Computed values

A surface N atom (bonded to 3 Ga, and to Hf of the adsorbate; 0.2 Å above the adsorbate-free surface's top heavy atom) beside the adsorbed product of the step Hf(NMe2)4 → Hf(NMe2)3* + NMe2* on clean GaN(10-10) (coverage 1.01 per nm²) was studied in r²SCAN on r²SCAN+rVV10 geometries (remark: the product may have lower forms), where its Bader charge of N (ground state) equals -1.63 e and its Bader charge of N (with the core hole, counting its charge) equals -1.36 e. Within r²SCAN-D4//ωB97X-D3(BJ), the gas-phase dissociation MgCl → Mg + Cl (remark: not checked against measurements) is found to have a bond dissociation energy at 0 K of 3.53 eV. Within DD-PBE0, chlorine incorporated in place of oxygen in an amorphous oxide of In, Ga and Zn in the atomic ratio 1:3:2 (at an O site originally bonded to Ga at 1.89 Å, Zn at 1.99 Å, Zn at 1.99 Å, Zn at 2.00 Å, Fermi level at the conduction band minimum, against ½Cl2 and ½O2) (remark: a learned potential made the glass; not checked against measurements; one site in one model; the ion has left its site, so it's more like an interstitial near a neutral vacancy; includes a lasting rearrangement of the glass) is found to have a formation energy (charge -1) of 3.07 eV. Within ωB97X-D3(BJ), gaseous RuOBr4⁻ (doublet, anion of: tetrabromooxoruthenium) is found to have a largest Br-Ru-O angle of 114 degrees. the phosphorus–iridium neutral-atom pair in isolation (lowest electronic state found, head-on collision, by centre-of-mass energy) was studied in scalar-relativistic CCSD(T) (remark: not checked against measurements; lacks spin-orbit coupling, which matters here), where its distance of closest approach (at 1 eV) equals 1.594 Å, its distance of closest approach (at 3 eV) equals 1.547 Å, its distance of closest approach (at 10 eV) equals 1.436 Å, its distance of closest approach (at 30 eV) equals 1.271 Å, its distance of closest approach (at 100 eV) equals 1.041 Å and its distance of closest approach (at 300 eV) equals 0.816 Å. A (101) slab of copper dialuminide (CuAl2) in I4/mcm, no. 140 (outer planes as cut: Al/Cu/Al/Al at depths of 0.0/0.3/0.7/1.9 Å, axes: 6.0 × 6.0 × 4.9 Å) was studied in RPBE//rev-vdW-DF2 (remark: not checked against measurements), where its surface energy equals 1.01 J/m2. gaseous W(OH)3⁻ (triplet, anion of: trihydroxotungsten) was studied in ωB97X-D3(BJ), where its Hirshfeld charge on the W atom equals -0.06 e, its Hirshfeld charge on each hydroxo ligand equals -0.31 e, its Hirshfeld spin population on the W atom equals 1.86 and its Hirshfeld spin population on each hydroxo ligand equals 0.05. Tricarbonyl(trimethylenemethane)ruthenium adsorbed on a full inhibitor layer of diethyl sulfide (bound by Et2S → C4H9S* + ½ H2; 2.7 per nm²), less one molecule per cell, on bare Cu(111) (1.48 nm² cell) was studied in r²SCAN+rVV10 (remark: the inhibitors move aside, over an unknown barrier), where its shortest distance from the molecule's C to the surface's Cu equals 2.06 Å, its height of the precursor's Ru above the undisturbed layer's top heavy atom equals -1.2 Å and its net Bader charge of the adsorbed molecule equals -0.81 e. the gas-phase reaction Al(EtCp)(CH3)2 → Al(EtCp)(CH3) + CH3 was studied in a collision-limit estimate on PBE0-D3(BJ) with Lindemann falloff (remark: not checked against measurements), where its log10 of an upper bound on the rate constant in s⁻¹ (300 °C, in 100 Pa of N2) equals -10.0. Within r²SCAN ΔSCF on r²SCAN+rVV10 geometries, a surface O atom (bonded to H and 2 Hf, and to Sn of the adsorbate; 0.1 Å above the adsorbate-free surface's top heavy atom) beside the adsorbed product of the step O-H* + Sn(NMe2)4 → O-Sn(NMe2)3* + HNMe2 on hydroxylated monoclinic HfO2(001), with 7.6 bridging OH per nm² (coverage 0.95 per nm²) (remark: its lab check passed, but had no case like this; the product may have lower forms) is found to have a core-level O 1s binding energy (from the vacuum level of the adsorbate-free surface, calibrated to one measured line) of 537.14 eV, a core-level O 1s binding-energy shift (relative to the substrate's own line) of 1.84 eV, an initial-state part of the O 1s shift (relative to the substrate's own line) of 1.00 eV and a final-state (screening) part of the O 1s shift (relative to the substrate's own line) of 0.84 eV. the gas-phase dissociative ionization e⁻ + Hf(OMe)4(NHMe2) → Hf(OMe)4⁺ + HNMe2 + 2 e⁻ was studied in PBE0-D3(BJ)//ωB97X-D3(BJ) (remark: not checked against measurements), where its thermochemical threshold energy at 0 K equals 9.64 eV. The removal of one surface atom as ZnBr2(g) on initially bare wurtzite ZnO(10-10) after substituting 2 Br for each of 6.0 O per nm² (1.34 nm² cell) was studied in rev-vdW-DF2//r²SCAN+rVV10 (remark: not checked against measurements; an upper bound), where its removal energy (at the easiest site found, with any ligands taken from the surface) equals 1.01 eV. A V_N-B_Al pair in wurtzite aluminum nitride in P6_3mc, no. 186 (charge +1) was studied in r²SCAN (remark: the vacancy's electrons may be shared out unevenly), where its Bader charge of N (mean over 3 atoms 3.3 Å from the defect's centre) equals -2.40 e, its Bader charge of Al (mean over 2 atoms 3.5 Å from the defect's centre) equals 2.40 e and its Bader charge of Al (mean over 2 atoms 3.7 Å from the defect's centre) equals 2.40 e. Within CCSD(T)//ωB97X-D3(BJ), AuCl⁻ formation by electron attachment to gas-phase AuCl2 with loss of a neutral chlorine atom (remark: not checked against measurements) is found to have a thermochemical threshold energy at 0 K of 0.20 eV. the dissociation of adsorbed NH3 into adsorbed NH2 and H on N(CH3)2-precovered Mo(110) (2.7 N(CH3)2 per nm²) (1.12 nm² cell) was studied in harmonic transition-state theory on optB88-vdW//rev-vdW-DF2 (remark: the same calculation in rev-vdW-DF2 missed its lab check on clean surfaces' barriers; any barrier to entering the layer is left out), where its log10 of the reaction probability per collision from the gas (300 °C, if the layer doesn't block it) equals -0.3. α-zinc phosphide was studied in rev-vdW-DF2, where its energy of a Ia-3 structure above this one equals 0.024 eV/atom. Within PBE0-D3(BJ)//ωB97X-D3(BJ), the gas-phase dissociative electron attachment e⁻ + InH3(NCMe) → InH3⁻ + MeCN (NCMe: acetonitrile) (remark: not checked against measurements) is found to have a thermochemical threshold energy at 0 K of -0.05 eV. Within harmonic transition-state theory on rev-vdW-DF2, the reaction CH3CHC* → CH2CHC* + H* on Si-terminated tetragonal MoSi2(112) (remark: this method missed its lab check on barriers; the surface itself rearranges) is found to have a log10 of the forward rate constant in s⁻¹ (200 °C) of 7.5, a log10 of the forward rate constant in s⁻¹ (300 °C) of 8.5 and a log10 of the forward rate constant in s⁻¹ (400 °C) of 9.2. Within transition-state theory on optB88-vdW//r²SCAN+rVV10, GeH4 adsorbed on SiOCH model surface of methylated a-SiO2 (2.8 Si-CH3/nm², 1.4 OH/nm²) (1.45 nm² cell) (remark: not checked against measurements; one patch of a glass that a learned potential made; the slab may have a lower form) is found to have a Arrhenius activation energy of molecular desorption (250 °C) of 0.31 eV, a log10 of the rate constant of molecular desorption in s⁻¹ (150 °C) of 10.2, a log10 of the rate constant of molecular desorption in s⁻¹ (250 °C) of 10.9, a log10 of the rate constant of molecular desorption in s⁻¹ (350 °C) of 11.4 and a log10 of the rate constant of molecular desorption in s⁻¹ (450 °C) of 11.7. gaseous SrI2 (name: strontium diiodide) was studied in B2GP-PLYP-D3(BJ)//ωB97X-D3(BJ) (remark: not checked against measurements), where its vertical ionization energy equals 8.82 eV, its adiabatic ionization energy (the cation is rearranged) equals 8.12 eV and its adiabatic electron affinity equals 1.28 eV. Within r²SCAN, an extra N atom in amorphous TaN (in one cell, at the most stable site, with nearby atoms Ta 2.05, Ta 2.07, Ta 2.16, Ta 2.22, Ta 2.34 Å away) (remark: a most stable site has a host atom moved to another place, and a lower one may have been missed; a learned potential made the glass) is found to have a Bader charge of N of -1.59 e, a rough partial volume of N of 3.0 Å³ and a largest displacement of a host atom (one of N) of 2.14 Å. Within PBE0-D3(BJ)/SMD//B3LYP-D4, the aqueous cleavage of the Si-N bond of Si(OH)3-NHSiH3 (a cluster model of silicon nitride) by HO2⁻ (keeping its O-O bond) (3 further explicit waters, etchant at 1 mol/L, associative path) (remark: this method missed its lab check) is found to have a Gibbs energy of the third intermediate relative to the separated reactants (adduct, 25 °C) of 22.3 kJ/mol and a Gibbs energy of the product complex relative to the separated reactants (25 °C) of -26.5 kJ/mol. Within r²SCAN+rVV10, the reaction Hf-N-H* + Ti(NMe2)4 → Hf-N-Ti(NMe2)3* + HNMe2 (next cycle's ligand exchange; following N-H* + HfCl4 → N-HfCl3* + HCl and then N-HfCl3* + NH3 → N-HfCl2(NH2)* + HCl and then N-HfCl2(NH2)* + NH3 → N-HfCl(NH2)2* + HCl and then N-HfCl(NH2)2* + NH3 → N-Hf(NH2)3* + HCl; the grafted Hf is bonded to one N and two NH2 of the surface) on β-Si3N4(0001) with 6.0 NH2 and 6.0 NH per nm² (1.50 nm² cell) is found to have a Bader charge of the reacting H atom at the transition state of 0.46 e and a Bader charge of the reacting Ti atom at the transition state of 2.12 e. ZnO (space group P63mc) with 2.08% Sb occupancy of the Zn sites (8.8×10²⁰ Sb atoms per cm³) (periodic array of neutral dopants, at the undoped r2SCAN lattice, site symmetry 3m, no spin-orbit coupling) was studied in TASK on r²SCAN geometries (remark: not checked against measurements; another form is close in energy, and other methods may prefer it), where its shift on doping of the lowest level into which the conduction band edge splits equals -1.824 eV, its spectral weight of the lowest level into which the conduction band edge splits equals 14 %, its shift on doping of the second-lowest level into which the conduction band edge splits equals 0.218 eV and its spectral weight of the second-lowest level into which the conduction band edge splits equals 82 %. Within one-shot HSE06 on r²SCAN+rVV10 orbitals and geometries, a free-standing (101) film of 6 cation layers cut from rutile (P42/mnm) TiO2 (2×1 cell, with 2 × (O added as a peroxide) on each face per 50 Å² cell) (remark: not checked against measurements; one-shot gaps come out too wide in this compound; the k-mesh can miss a band edge) is found to have an electron affinity (mean of both faces) of 4.13 eV and a calculated band gap (counting any surface states) of 3.88 eV. The reaction [CH3S]* + Ru(tmm)(CO)3 → [CH3S]Ru(tmm)(CO)2* + CO (Ru(tmm)(CO)3 = tricarbonyl(trimethylenemethane)ruthenium) at a full inhibitor layer of methanethiol (bound by MeSH → CH3S* + ½ H2; 6.3 per nm²) on bare Ru(0001) surface (1.57 nm² cell, gas at 10 Pa) was studied in transition-state theory on r²SCAN+rVV10 (remark: not checked against measurements; an unconfirmed saddle; with estimated vibrations), where its Arrhenius activation energy of the reaction from the adsorbed state (250 °C) equals 1.87 eV, its log10 of the prefactor of the reaction from the adsorbed state in s⁻¹ (250 °C) equals 12.5, its log10 of the rate constant of the reaction from the adsorbed state in s⁻¹ (250 °C) equals -5.5, its log10 of the reverse rate constant in s⁻¹ (250 °C) equals 10.2 and its log10 of the reaction probability per collision (250 °C) equals -18.8. strontium-doped ZnO, hexagonal BN-like polymorph with planarity enforced, 4.17% cation-site doping (stress-free, one quasi-random Zn46Sr2O48 cell) was studied in HSE06 on r²SCAN+rVV10 geometries (remark: not checked against measurements), where its energy relative to the wurtzite phase equals 137.6 meV per formula unit. Within optB88-vdW//rev-vdW-DF2, the reaction Ti(N(CH3)2)3Cp(g) + 2 Al(CH3)2Cl(g) + 15/2 H2(g) → TiAl(s) + Al(CH3)Cl2(g) + 3 HCN(g) + 11 CH4(g) (remark: this method missed its lab check, putting depositions too far uphill) is found to have an electronic reaction energy of -2.23 eV, a reaction free energy with each gas at 1 bar (200 °C) of -4.92 eV, a reaction free energy with each gas at 1 bar (300 °C) of -5.60 eV and a reaction free energy with each gas at 1 bar (400 °C) of -6.25 eV. Within scalar-relativistic PBE0, the germanium–strontium neutral-atom pair in isolation (lowest electronic state found, relative to the separate atoms) (remark: not checked against measurements) is found to have an interaction energy (0.7 Å apart) of 601.6 eV, an interaction energy (0.8 Å apart) of 358.4 eV, an interaction energy (0.9 Å apart) of 226.4 eV, an interaction energy (1 Å apart) of 148.5 eV, an interaction energy (1.1 Å apart) of 99.08 eV and an interaction energy (1.2 Å apart) of 66.51 eV. Within transition-state theory with Eckart tunneling on r²SCAN-D4//ωB97X-D3(BJ), the gas-phase protolysis WOCl4 + (CH3)3CNH2 → WO((CH3)3CNH)Cl3 + HCl (remark: the same calculation in ωB97M-V missed its lab check on rates) is found to have a log10 of the rate constant in cm³ molecule⁻¹ s⁻¹ (100 °C, high-pressure limit) of -18.5, a log10 of the rate constant in cm³ molecule⁻¹ s⁻¹ (200 °C, high-pressure limit) of -17.8, a log10 of the rate constant in cm³ molecule⁻¹ s⁻¹ (300 °C, high-pressure limit) of -17.4 and a log10 of the rate constant in cm³ molecule⁻¹ s⁻¹ (400 °C, high-pressure limit) of -17.0. Within ωB97M(2) with measured sublimation enthalpies, the reaction Rh(acac)(cod)(g) + 11 NH3(g) → Rh(s) + 11 HCN(g) + 2 CO(g) + 41/2 H2(g) (acac: acetylacetonate, cod: 1,5-cyclooctadiene) (remark: the same calculation in ωB97M-V missed its lab check) is found to have a reaction enthalpy at 298 K of 21.62 eV. vanadium trialuminide (Al3V) in I4/mmm, no. 139 (0.2 at.% excess V, D022 structure) was studied in RPBE + transition-state theory with r²SCAN vibrations (remark: the same calculation in r2SCAN missed its lab check on diffusion in compounds; uses lower magnetic states in which it wasn't relaxed; a lower path may exist), where its Arrhenius activation energy at 300 °C of the net-transport (not tracer) diffusivity of V (in the basal plane) equals 2.15 eV, its log10 of the net-transport (not tracer) diffusivity of V in cm²/s at 100 °C (in the basal plane) equals -33.0, its log10 of the net-transport (not tracer) diffusivity of V in cm²/s at 300 °C (in the basal plane) equals -22.9 and its log10 of the net-transport (not tracer) diffusivity of V in cm²/s at 400 °C (in the basal plane) equals -20.1.